{"compound": "zincblende CdTe", "space_group": "#216", "system": "substitutional H impurity at the Te site (H_Te)", "method": "HSE", "closest hydrogen–cadmium distance, charge state +1 [Å]": 1.97, "hydrogen displacement from the lattice site in the +1 charge state [Å]": 1.01, "closest hydrogen–cadmium distance, charge state -1 [Å]": 1.89, "hydrogen displacement from the lattice site in the -1 charge state [Å]": 1.48}